Simulation summary

LDA gives S-substituted polar orthorhombic HfO2 (Pca2_1) with S on 1.56% of the anion sites (σ = 0, Hf32O63S simulation cell, monodomain, direction 1 = longest axis, direction 3 = +P defined from the fluorite structure) (remark: not checked against measurements) an elastic tensor component C44 of 93 GPa, an elastic tensor component C55 of 101 GPa and an elastic tensor component C66 of 140 GPa.
HSE06 gives Al-doped ferroelectric orthorhombic ZrO2 (Pca2_1) with 12.5% of the cations substituted, the dopants clustered on neighboring sites and charge-compensating vacancies on 3.12% of the O sites (σ = 0, Zr28Al4O62 simulation cell, monodomain, direction 1 = longest axis, direction 3 = +P defined from the fluorite structure) (remark: not checked against measurements) an elastic tensor component C44 of 73 GPa, an elastic tensor component C55 of 26 GPa and an elastic tensor component C66 of 88 GPa.
LDA predicts that polar orthorhombic (Pca21) HfO2 with Mg on 3.12% of the cation sites and W on 3.12% of the cation sites (stress-free, one quasi-random Hf30MgWO64 cell, single domain, axis 1 the long one and 3 along the polarization as counted from fluorite) (remark: not checked against measurements) has an elastic tensor component C44 of 92 GPa, an elastic tensor component C55 of 97 GPa and an elastic tensor component C66 of 137 GPa.
PBEsol predicts that ZrO2 (polar orthorhombic, No. 29) doped with Ge and Ti on 6.25% and 6.25% of the cation sites respectively (mechanically free, single Zr28Ge2Ti2O64 SQS, monodomain, long axis as 1, polarization as 3, sign of P taken from the fluorite reference) (remark: not checked against measurements) has an elastic tensor component C44 of 71 GPa, an elastic tensor component C55 of 45 GPa and an elastic tensor component C66 of 93 GPa.
HSE06 gives Mg-doped, O-deficient Pca2_1 Hf0.5Zr0.5O2 with Mg on 3.12% of cation sites and O vacancies on 1.56% (charge-compensating) plus 1.56% (uncompensated) of the O sites (mechanically free, single Zr16Hf15MgO62 SQS, monodomain, long axis as 1, polarization as 3, sign of P taken from the fluorite reference) (remark: not checked against measurements) an elastic tensor component C44 of 80 GPa, an elastic tensor component C55 of 72 GPa and an elastic tensor component C66 of 115 GPa.
r2SCAN+rVV10 gives ZrO2 (polar orthorhombic, No. 29) doped with Zn and Mo on 6.25% and 6.25% of the cation sites respectively (mechanically free, single Zr28Zn2Mo2O64 SQS, monodomain, long axis as 1, polarization as 3, sign of P taken from the fluorite reference) (remark: not checked against measurements) an elastic tensor component C44 of 77 GPa, an elastic tensor component C55 of 73 GPa and an elastic tensor component C66 of 101 GPa.
r2SCAN+rVV10 predicts that HfO2 (polar orthorhombic, No. 29) doped with Ca and Ta on 3.12% and 6.25% of the cation sites respectively (mechanically free, single Hf29Ta2CaO64 SQS, monodomain, long axis as 1, polarization as 3, sign of P taken from the fluorite reference) (remark: not checked against measurements) has an elastic tensor component C44 of 97 GPa, an elastic tensor component C55 of 97 GPa and an elastic tensor component C66 of 139 GPa.
PBEsol gives ZrO2 (polar orthorhombic, No. 29) doped with La and W on 12.5% and 6.25% of the cation sites respectively (mechanically free, single Zr26La4W2O64 SQS, monodomain, long axis as 1, polarization as 3, sign of P taken from the fluorite reference) (remark: not checked against measurements) an elastic tensor component C44 of 65 GPa, an elastic tensor component C55 of 57 GPa and an elastic tensor component C66 of 84 GPa.
PBEsol gives nitrogen-doped polar orthorhombic HfO2 (space group Pca2_1), N on 3.12% of anion sites, compensating V_O on 1.56% of O sites ((001) layer strained 0% along both in-plane axes, Hf32O61N2 cell, single ferroelectric domain, long axis labeled 1, polarized along axis 3 relative to the fluorite structure) (remark: not checked against measurements) an elastic tensor component C44 of 86 GPa, an elastic tensor component C55 of 88 GPa and an elastic tensor component C66 of 123 GPa.
LDA gives Ca-doped, O-deficient Pca2_1 HfO2 with Ca on 3.12% of cation sites and O vacancies on 1.56% (charge-compensating) plus 3.12% (uncompensated) of the O sites (mechanically free, single Hf31CaO61 SQS, monodomain, long axis as 1, polarization as 3, sign of P taken from the fluorite reference) (remark: not checked against measurements) an elastic tensor component C44 of 88 GPa, an elastic tensor component C55 of 90 GPa and an elastic tensor component C66 of 127 GPa.
PBEsol gives polar orthorhombic (Pca21) ZrO2 with Y on 3.12% of the cation sites and Cl on 1.56% of the anion sites (stress-free, one quasi-random Zr31YO63Cl cell, single domain, axis 1 the long one and 3 along the polarization as counted from fluorite) (remark: not checked against measurements) an elastic tensor component C44 of 79 GPa, an elastic tensor component C55 of 81 GPa and an elastic tensor component C66 of 115 GPa.